GdZn2SiGe (P4/mmm), superlattice with 1/1 periodicity
functional: MACE-MPA-0 (machine-learned potential)
modulus of rigidity (Hill average): 29.68 GPa
modulus of elasticity (Hill average): 78.97 GPa
Poisson's ratio (Voigt–Reuss–Hill average): 0.330
isotropic aggregate V_P: 4.079 km s⁻¹
isotropic aggregate V_S: 2.054 km s⁻¹
θ_D from elastic constants: 260.0 K

HfZrAl3 (Cc), superlattice with 2/2 periodicity
functional: MACE-MPA-0 (machine-learned potential)
modulus of rigidity (Hill average): 66.37 GPa
modulus of elasticity (Hill average): 168.2 GPa
maximum zone-centre phonon frequency ω_max of the modelled cell: 372.3 1/cm
Poisson's ratio (Voigt–Reuss–Hill average): 0.267
isotropic aggregate V_P: 5.730 km s⁻¹
isotropic aggregate V_S: 3.232 km s⁻¹

Co2AlGaGe2 (P2_1/c), superlattice with 2/2 periodicity
functional: PET-OMat-S (machine-learned potential)
modulus of rigidity (Hill average): 58.50 GPa
modulus of elasticity (Hill average): 150.0 GPa
Poisson's ratio (Voigt–Reuss–Hill average): 0.282
isotropic aggregate V_P: 5.349 km s⁻¹
isotropic aggregate V_S: 2.947 km s⁻¹
θ_D from elastic constants: 398.4 K

Sc2Os3Co (R-3m)
functional: MACE-MPA-0 (machine-learned potential)
modulus of rigidity (Hill average): 85.89 GPa
modulus of elasticity (Hill average): 228.0 GPa
C11: 372.6 GPa
C12: 200.4 GPa
C13: 132.9 GPa
C33: 320.6 GPa

Zr4Co4NiPd (Pmmm), 1 + 1 superlattice
functional: PET-OMat-S (machine-learned potential)
modulus of rigidity (Hill average): 34.40 GPa
modulus of elasticity (Hill average): 96.01 GPa
Poisson's ratio (Voigt–Reuss–Hill average): 0.396
isotropic aggregate V_P: 4.947 km s⁻¹
isotropic aggregate V_S: 2.057 km s⁻¹
θ_D from elastic constants: 277.0 K

Cd2HgSe2Te (Imm2)
functional: PET-MAD-S 1.6 (machine-learned potential)
modulus of rigidity (Hill average): 14.82 GPa
modulus of elasticity (Hill average): 39.96 GPa
Poisson's ratio (Voigt–Reuss–Hill average): 0.348
isotropic aggregate V_P: 3.173 km s⁻¹
isotropic aggregate V_S: 1.531 km s⁻¹
θ_D from elastic constants: 162.9 K

VPdIr2Pt2 (Cm), superlattice with 2/2 periodicity
functional: MACE-MPA-0 (machine-learned potential)
modulus of rigidity (Hill average): 111.2 GPa
modulus of elasticity (Hill average): 292.4 GPa
Poisson's ratio (Voigt–Reuss–Hill average): 0.315
isotropic aggregate V_P: 4.843 km s⁻¹
isotropic aggregate V_S: 2.517 km s⁻¹
θ_D from elastic constants: 342.4 K

BaGaSb (P3m1)
functional: SevenNet-0+D3(BJ) (machine-learned potential)
remark: doubtful: it relaxed to a cell whose proportions differ from the given one's by over 8%
modulus of rigidity (Hill average): 8.20 GPa
modulus of elasticity (Hill average): 22.78 GPa
C11: 47.96 GPa
C12: 33.42 GPa
C13: 28.80 GPa
C33: 35.59 GPa

ScTlCu2O4 (P-6m2), 2 + 2 superlattice
functional: MACE-MPA-0 (machine-learned potential)
modulus of rigidity (Hill average): 27.45 GPa
modulus of elasticity (Hill average): 76.25 GPa
Poisson's ratio (Voigt–Reuss–Hill average): 0.389

ZrSnS2Se2 (Cc)
functional: SevenNet-l3i5 (machine-learned potential)
modulus of rigidity (Hill average): 15.77 GPa
modulus of elasticity (Hill average): 40.47 GPa
Poisson's ratio (Voigt–Reuss–Hill average): 0.283
isotropic aggregate V_P: 3.377 km s⁻¹
isotropic aggregate V_S: 1.857 km s⁻¹
θ_D from elastic constants: 207.7 K

NbCo4Cu (F-43m)
functional: MACE-MPA-0 (machine-learned potential)
modulus of rigidity (Hill average): 82.08 GPa
modulus of elasticity (Hill average): 217.5 GPa
C11: 299.4 GPa
C12: 161.1 GPa
C44: 92.05 GPa
Poisson's ratio (Voigt–Reuss–Hill average): 0.325

FePdNi4 (P-3m1), 1 + 1 superlattice
functional: EAM (force field)
modulus of rigidity (Hill average): 58.59 GPa
modulus of elasticity (Hill average): 155.8 GPa
C11: 256.4 GPa
C12: 112.6 GPa
C13: 89.13 GPa
C33: 273.7 GPa

MgPtAl (P6_3/mmc)
functional: PET-OMat-S (machine-learned potential)
modulus of rigidity (Hill average): 44.79 GPa
modulus of elasticity (Hill average): 117.8 GPa
C11: 219.2 GPa
C12: 96.57 GPa
C13: 66.27 GPa
C33: 119.4 GPa

MoWCr10 (Pmma), 2 + 2 superlattice
functional: SevenNet-0 (machine-learned potential)
modulus of rigidity (Hill average): 33.91 GPa
modulus of elasticity (Hill average): 96.75 GPa
Poisson's ratio (Voigt–Reuss–Hill average): 0.426
isotropic aggregate V_P: 5.438 km s⁻¹
isotropic aggregate V_S: 1.947 km s⁻¹
θ_D from elastic constants: 284.8 K

BaCaAg4Ge4 (P4/nmm), 2 + 2 superlattice
functional: PET-MAD-S 1.6 (machine-learned potential)
modulus of rigidity (Hill average): 31.54 GPa
modulus of elasticity (Hill average): 81.79 GPa
Poisson's ratio (Voigt–Reuss–Hill average): 0.297
isotropic aggregate V_P: 3.977 km s⁻¹
isotropic aggregate V_S: 2.139 km s⁻¹
θ_D from elastic constants: 255.0 K

Rb2Pb2AsBi (P3m1)
functional: PET-MAD-S 1.6 (machine-learned potential)
modulus of rigidity (Hill average): 12.13 GPa
modulus of elasticity (Hill average): 30.46 GPa
C11: 36.53 GPa
C12: 13.49 GPa
C13: 13.97 GPa
C33: 31.26 GPa